Calculated properties

Calculations on Nb3TiSi2Sn2 [P-6m2, No. 187] with PET-OMat-S (machine-learned potential) yield a V/N of 19.3 Å3/atom.
Calculations on KMnOSe [P4/nmm] with r²SCAN (remark: not the ground state) yield a magnetic moment per atom of 1.00 Bohr magnetons per atom.
With r²SCAN, we obtain for TaLaN2O [Fmmm, No. 69] (uniaxial [100] strain of +1.5%) an effective mass of electrons of 0.38 m₀.
Calculations on CN [P-6m2, No. 187] with r²SCAN yield a V/N of 6.0 Å3/atom.
Calculations on Fe2TeSeS2 [Pm, No. 6] (at 4 GPa) with r²SCAN yield an a-axis lattice constant of 4.769 Å, a unit-cell parameter b of 3.531 Å, a c of 5.683 Å, a density of 6.656 g cm⁻³, a mean NN distance of 2.292 Å and a shortest Se–neighbor distance in the first coordination shell of 2.323 Å.
Calculations on Pd4InGa5 [Cm] (+6.75% shear strain between [010] and [100]) with GGA-PBEsol yield a calculated E_g of 0.00 eV.
Calculations on MnP2 [P6/mmm, No. 191] with MS0 (remark: not the ground state; doubtful: this method may have relaxed the cell to another structure than the given one) yield an average DOS within approximately ±0.4 eV of the Fermi level of 0.481 states/eV per atom, a spin polarisation in the vicinity of the Fermi level of 14.05 % and a maximum local spin moment of 4.469 μB.
Calculations on Sn3U [P4/mmm, No. 123] with MGGAC yield an average DOS within approximately ±0.4 eV of the Fermi level of 0.509 states/eV per atom and a maximum local spin moment of 2.545 μB.
With GGA-PBEsol, we obtain for Ir3Cr [Pm-3m, No. 221] ([110]–[001] shear strain: +0.75%) a mean NN distance of 2.663 Å, a shortest Cr–neighbor distance in the first coordination shell of 2.663 Å and a distance from Cr to its farthest first-shell neighbor of 2.677 Å.
With r²SCAN, we obtain for InCu4La [Cmmm, No. 65] a formation enthalpy of -0.23 eV atom⁻¹.
Calculations on Ru2USi2 [I4/mmm, No. 139] with LDA+U (remark: not the ground state) yield a magnetic moment per atom of 0.24 Bohr magnetons per atom.
With optB88-vdW, we obtain for CuIrRuNb [Pmmm, No. 47] (under biaxial strain of +1.2% in the (001) plane) a V/N of 14.7 Å3/atom.
Calculations on C6H4S4 [P2_1/c, No. 14] (at 1.5 GPa) with r2SCAN+D3(BJ) yield a harmonic mean of the directional hole effective masses of 1.733 m₀.
Calculations on MoCdF6 [R-3, No. 148] (under biaxial strain of -0.8% in the (0001) plane) with GGA-PBEsol yield a maximum local spin moment of 1.225 μB.
Calculations on Na2SiMoN4 [I-4, No. 82] with AFQMC yield an E_coh of 4.790 eV atom⁻¹.
Calculations on Ga2ZnIr2Co2Fe [Imma, No. 74] with MACE-MPA-0 (machine-learned potential) yield a formation enthalpy of -0.24 eV atom⁻¹.